At the PBEsol on r2SCAN+rVV10 geometries level, Ruddlesden-Popper Sr4Ti3O10 with 2 La for Sr and 2 Na for Sr in 2 formula units (lowest arrangement found, stress-free, space group Pc, the ideal Ruddlesden-Popper cell's axes a ≤ b) (remark: not checked against measurements; the Ruddlesden-Popper cell can't hold tilts that may lower it; its symmetry isn't settled) shows a mean Born effective charge Z*<sub>aa</sub> of La of 4.28 e, a mean lanthanum dynamical effective charge along the b axis of 4.28 e, a ⟨Z*<sub>cc</sub>⟩ of La of 3.40 e, a mean Born effective charge Z*<sub>aa</sub> of Ti of 6.55 e, a mean titanium dynamical effective charge along the b axis of 6.55 e and a ⟨Z*<sub>cc</sub>⟩ of Ti of 5.22 e.